Calculated properties

Within r2SCAN+rVV10, NbTe2IBr5 (space group P-1) is found to have a crystallographic density D_x of 4.84 g/cm³ and a cohesive energy of the solid of 2.94 eV/atom.

CuI (copper(I) iodide) (space group C2/m) was studied in vdW-DF-cx, where its crystallographic density D_x equals 5.87 g/cm³ and its signed distance to the hull of all other phases (positive above) equals 86 meV atom⁻¹. Experiment gives CuI (marshite, F-43m) a density of 5.63 g/cm³.

TlGaF4 (space group I4/mcm) was studied in PBE, where its crystallographic density D_x equals 6.15 g/cm³, its signed distance to the hull of all other phases (positive above) equals 6 meV atom⁻¹ and its cohesive energy of the solid equals 3.91 eV/atom.

MnTlF4 (space group C2/c) was studied in r2SCAN+rVV10, where its crystallographic density D_x equals 6.32 g/cm³, its signed distance to the hull of all other phases (positive above) equals -29 meV atom⁻¹ and its cohesive energy of the solid equals 4.19 eV/atom.

LaPd2Be3 (space group P6/mmm) was studied in r²SCAN, where its crystallographic density D_x equals 6.84 g/cm³, its cohesive energy of the solid equals 4.30 eV/atom and its N(E_F) equals 0.643 per eV per atom.

Within r2SCAN+U, YLuO3 (space group R-3) is found to have a crystallographic density D_x of 7.36 g/cm³ and a signed distance to the hull of all other phases (positive above) of 48 meV atom⁻¹.

Within r2SCAN+rVV10, CsAl3F10 (space group Immm) is found to have a crystallographic density D_x of 3.71 g/cm³, a signed distance to the hull of all other phases (positive above) of 16 meV atom⁻¹ and a cohesive energy of the solid of 5.29 eV/atom.

KPd2Br5 (space group Fdd2) was studied in r2SCAN+rVV10, where its crystallographic density D_x equals 4.61 g/cm³ and its cohesive energy of the solid equals 2.91 eV/atom.

MoMn4SiB2 (space group I4/mcm) was studied in r²SCAN, where its crystallographic density D_x equals 6.68 g/cm³, its signed distance to the hull of all other phases (positive above) equals 120 meV atom⁻¹, its cohesive energy of the solid equals 4.73 eV/atom and its N(E_F) equals 0.41 per eV per atom.

CuNa2P (space group Cmcm) was studied in r²SCAN, where its crystallographic density D_x equals 3.01 g/cm³, its signed distance to the hull of all other phases (positive above) equals -41 meV atom⁻¹ and its cohesive energy of the solid equals 2.83 eV/atom.

Within PBE, AcBiTe (space group I4/mmm) is found to have a crystallographic density D_x of 8.72 g/cm³, a signed distance to the hull of all other phases (positive above) of -66 meV atom⁻¹, a cohesive energy of the solid of 4.08 eV/atom and a N(E_F) of 0.16 per eV per atom.

Within r²SCAN, Pd5Li4O12 (space group C2/c) is found to have a crystallographic density D_x of 5.52 g/cm³ and a cohesive energy of the solid of 3.95 eV/atom.

FeCoCa2O6 (space group P21/c) was studied in PBE, where its crystallographic density D_x equals 4.63 g/cm³, its cohesive energy of the solid equals 5.11 eV/atom and its N(E_F) equals 0.70 per eV per atom.

Within r2SCAN+U, MnB2O4 (space group I422) is found to have a crystallographic density D_x of 3.81 g/cm³.

BeOs2V4Si (space group P1) was studied in r²SCAN, where its crystallographic density D_x equals 10.31 g/cm³, its cohesive energy of the solid equals 5.87 eV/atom and its N(E_F) equals 0.49 per eV per atom.

Within r²SCAN, LaMgAl2 (space group Cmcm) is found to have a crystallographic density D_x of 3.64 g/cm³, a signed distance to the hull of all other phases (positive above) of 24 meV atom⁻¹, a cohesive energy of the solid of 3.59 eV/atom and a N(E_F) of 0.39 per eV per atom.

Within r²SCAN, PtTm3 (space group Pnma) is found to have a crystallographic density D_x of 11.21 g/cm³ and a N(E_F) of 0.949 per eV per atom.

CoCuF6 (space group C2/m) was studied in r2SCAN+U, where its crystallographic density D_x equals 4.05 g/cm³ and its signed distance to the hull of all other phases (positive above) equals 11 meV atom⁻¹.

NbZrGe (space group P4/nmm) was studied in r²SCAN, where its crystallographic density D_x equals 7.60 g/cm³, its signed distance to the hull of all other phases (positive above) equals 12 meV atom⁻¹, its cohesive energy of the solid equals 6.10 eV/atom and its N(E_F) equals 0.41 per eV per atom.

Within r²SCAN, Cu3CoLa2Si4 (space group P42/nnm) is found to have a crystallographic density D_x of 6.29 g/cm³, a signed distance to the hull of all other phases (positive above) of 18 meV atom⁻¹, a cohesive energy of the solid of 4.90 eV/atom and a N(E_F) of 0.37 per eV per atom.

stannite-type copper cadmium tin selenide was studied in r²SCAN, where its crystallographic density D_x equals 5.70 g/cm³, its signed distance to the hull of all other phases (positive above) equals 7 meV atom⁻¹ and its cohesive energy of the solid equals 3.23 eV/atom. When it is measured, the density is 5.75 g/cm³ (tetragonal).

TiCr2CdO6 (space group R3) was studied in r2SCAN+U, where its crystallographic density D_x equals 5.65 g/cm³ and its signed distance to the hull of all other phases (positive above) equals 57 meV atom⁻¹.

Within r2SCAN+rVV10, Ba2SbBSe5 (space group P-1) is found to have a crystallographic density D_x of 4.77 g/cm³, a signed distance to the hull of all other phases (positive above) of 27 meV atom⁻¹ and a cohesive energy of the solid of 4.23 eV/atom.

Within PBE, ScTi2Ga4 (space group I4/mmm) is found to have a crystallographic density D_x of 5.82 g/cm³, a signed distance to the hull of all other phases (positive above) of -1 meV atom⁻¹, a cohesive energy of the solid of 4.12 eV/atom and a N(E_F) of 0.72 per eV per atom.